First-principles data

orthorhombic barium hydroxide iodide (Ba(OH)I) (Pnma, No. 62), F dopant on an O site (F(O)) by r2SCAN+rVV10 with HSE06 band edges => zero phonon line (hole capture at charge -1) 2.69 eV, relaxation energy (hole capture at charge -1) 1.07 eV, mean phonon energy (hole capture at charge -1) 23 meV, lower bound on the Huang Rhys factor (hole capture at charge -1) 46.4, classical barrier to nonradiative capture (hole capture at charge -1) 0.61 eV, emission peak if radiative (hole capture at charge -1) 1.61 eV
M'-LuTaO4 (P2/c), Lu migration by the vacancy mechanism, charge: 3, path: the easiest by r2SCAN on a learned potential's paths => migration barrier 2.59 eV
monoclinic Sc2GeTe4 (C2/m, No. 12), Sc interstitial (Sc(i)) by r2SCAN+rVV10 with HSE06 band edges (remark: further charges may be stable) => zero phonon line (hole capture at charge +2) 0.51 eV, relaxation energy (hole capture at charge +2) 0.14 eV, mean phonon energy (hole capture at charge +2) 22 meV, lower bound on the Huang Rhys factor (hole capture at charge +2) 6.2, classical barrier to nonradiative capture (hole capture at charge +2) 0.25 eV, emission peak if radiative (hole capture at charge +2) 0.37 eV
hexagonal ScMn6Sn6 (P6/mmm, No. 191), dilute-limit Cu incorporation by r2SCAN (remark: it replaces Mn; with a chemical potential of -0.1 eV for the replaced atom) => heat of solution from its element 0.27 eV
orthorhombic Li7Sn2(1 0 0) slab (Cmmm, No. 65), terminated by 2 Li over Li3Sn by r2SCAN => tensile surface stress averaged over directions 0.3 N/m
CrN (Immm), (101) surface, ending in N over Cr by r2SCAN => moment within spheres of topmost atoms (Cr) 1.85 μB
hexagonal Sr3(BO3)P (P63/mmc, No. 194), C dopant on a P site (C(P)), at the defect's most favorable μ limit by r2SCAN with HSE06 band edges => formation energy with Fermi level in mid gap 3.71 eV
cubic Cr3IrN(1 1 0) slab (Pm-3m, No. 221), terminated by a half layer of Cr over CrIrN by r2SCAN => tensile surface stress averaged over directions 0.2 N/m
orthorhombic barium metasilicate (BaSiO3) (P212121, No. 19), F dopant on an O site (F(O)), position 4a, x/a = 0.24, y/b = 0.61, z/c = 0.83 by r2SCAN with HSE06 band edges => transition level above valence band (+1/-1) 4.62 eV, transition level below conduction band (+1/-1) 1.76 eV
delafossite LaCuO2 (R-3m, No. 166), Mg dopant on a La site (Mg(La)) by r2SCAN with HSE06 band edges (remark: further charges may be stable) => emission width at 300 K (electron capture at charge 0) 0.49 eV
tetragonal erbium(III) phosphate, Zr dopant on an Er site (Zr(Er)), at the defect's most favorable μ limit by r2SCAN with HSE06 band edges => formation energy with Fermi level in mid gap 0.24 eV
CaFeF5 (P21/c), (10-4) surface, ending in half a plane of F over half a plane of CaFeF, half a plane of F and 2 F by r2SCAN+U => surface energy 0.53 J/m²
triclinic Tl3SbS4(0 0 1) slab (P-1, No. 2), terminated by Tl over S, from the bulk band edges by r2SCAN+rVV10 => electron affinity 3.45 eV
cubic diyttrium tricarbonate (Y2(CO3)3) (I213, No. 199), N dopant on an O site (N(O)), direct coordinates 0.0 0.37 0.27, Wyckoff symbol 24c by r2SCAN with HSE06 band edges => emission width at 300 K (electron capture at charge 0) 0.91 eV
trigonal BiRu2O6(10-12) slab (P-31m, No. 162), terminated by O over Ru by r2SCAN => outer atoms move out from slab middle (O) 0.03 Å
pyrite-type RuS2 (Pa-3), (100) surface, ending in S over Ru, from the bulk band edges by HSE06 => ionization potential 5.94 eV
rhombohedral LaAu3F12(10-11) slab (R-3c, No. 167), terminated by F over F and F, from the bulk band edges by r2SCAN => ionization potential 9.27 eV
cubic perovskite rubidium trichloromanganate(2 1 1) slab, terminated by a half layer of Cl over RbMnCl by r2SCAN+U => filled surface states above valence top 0.43 eV, tensile surface stress averaged over directions 0.1 N/m
Hf2SnC MAX phase (P63/mmc), (0001) surface, ending in Hf over C by r2SCAN => work function 4.67 eV
Hg5O4Cl2 (Ibam), (010) surface, ending in half a plane of Hg over Cl, from the bulk band edges by HSE06 => ionization potential 7.15 eV
rhombohedral IGZO (ZnInGaO4) (R3m, No. 160), vanadium dopant on a Ga site by DD-RSH-CAM => emission width at 300 K (hole capture at charge 0) 0.80 eV
monoclinic mercuric cyanamide (HgCN2) (P21/c, No. 14), (0 1 0) surface plane, terminated by CN2 over Hg by r2SCAN+rVV10 => tensile surface stress averaged over directions 0.7 N/m
kesterite Cu2BeSnSe4, interstitial H (H(i)) by r2SCAN with HSE06 band edges => zero phonon line (hole capture at charge -1) 0.83 eV, relaxation energy (hole capture at charge -1) 0.15 eV, mean phonon energy (hole capture at charge -1) 22 meV, lower bound on the Huang Rhys factor (hole capture at charge -1) 6.9, classical barrier to nonradiative capture (hole capture at charge -1) 0.74 eV, emission peak if radiative (hole capture at charge -1) 0.68 eV
trigonal Ga2Al4O9(10-10) slab (P-3c1, No. 165), terminated by O over Al2O2 by r2SCAN => outer atoms move out from slab middle (O) 0.15 Å
orthorhombic Sr3V2H2O5(1 0 3) slab (Immm, No. 71), terminated by H over Sr and VO, from the bulk band edges by HSE06 => electron affinity 2.01 eV
molybdenite (moly disulfide) (P63/mmc, No. 194), interstitial Fe (Fe(i)) by r2SCAN+rVV10 with HSE06 band edges => transition level above valence band (+2/+1) 0.10 eV, transition level below conduction band (+2/+1) 1.37 eV, transition level above valence band (+1/0) 0.84 eV, transition level below conduction band (+1/0) 0.64 eV, transition level above valence band (0/-1) 1.27 eV, transition level below conduction band (0/-1) 0.20 eV
triclinic CaHfTi2O7 (P-1, No. 2), O vacancy defect (Vac(O)), Wyckoff position 2i (0.07, 0.22, 0.79) by HSE06 (remark: further charges may be stable) => transition level above valence band (+2/+1) 3.92 eV, transition level below conduction band (+2/+1) 0.71 eV, transition level above valence band (+1/0) 4.46 eV, transition level below conduction band (+1/0) 0.17 eV
tetragonal CaRhBN(1 0 1) slab (P4/nmm, No. 129), terminated by Ca over Rh by r2SCAN => outer atoms move out from slab middle (Ca) -0.35 Å
orthorhombic Ca4MgSi2N6 (Fddd, No. 70), vanadium dopant on a Mg site, at the defect's most favorable μ limit by r2SCAN with HSE06 band edges => formation energy with Fermi level at valence band top (charge -3) 12.57 eV
trigonal BaMg2Bi2(0001) slab (P-3m1, No. 164), terminated by Mg over Bi by r2SCAN+rVV10 => surface energy 0.63 J/m²
stannite-type Cu2CdGeTe4, Al dopant on a Ge site (Al(Ge)) by HSE06 => transition level above valence band (0/-1) 0.04 eV, transition level below conduction band (0/-1) 0.65 eV
perovskite barium metastannate, Sn vacancy defect (Vac(Sn)) by HSE06 => transition level above valence band (+4/+3) 0.31 eV, transition level below conduction band (+4/+3) 2.20 eV, transition level above valence band (+1/-1) 1.40 eV, transition level below conduction band (+1/-1) 1.11 eV, transition level above valence band (-1/-4) 1.55 eV, transition level below conduction band (-1/-4) 0.96 eV